DFT results

[GGA-PBEsol] PdAg (Pm): ⟨d⟩ from the Pd site to its 12 NNs = 2.792 angstrom